DFT results

r2SCAN run on FeNi₅Rh₂ (space group I4/mmm, no. 139) finished: energy of formation = -0.04 eV per atom
r2SCAN run on CoNiSi (space group Pnma, no. 62) finished: energy of formation = -0.42 eV per atom